Q: What does GGA-PBEsol give for In2Al3PAs4 (Cm, monoclinic) (remark: without LO-TO splitting)?
A: The highest-frequency Γ mode without LO–TO splitting is 406 1/cm.

Task: estimate the HSE result for a (10-10) slab of β-niobium hemicarbide (20.2 Å film) (remark: doubtful: it includes the strain energy of another functional's geometry).
Answer: surface energy γ 3.19 J/m^2

Task: estimate the HISS result for carbon (Fd-3m, cubic).
Answer: computed electronic band gap 6.02 eV
As measured, C (Fd-3m) has a band gap of 5.4 eV (diamond, 298 K).

Q: What does PET-MAD-S 1.6 (machine-learned potential) give for Y4InSeS2 (I-4m2, tetragonal)?
A: The volume is 24.5 Å³ per atom.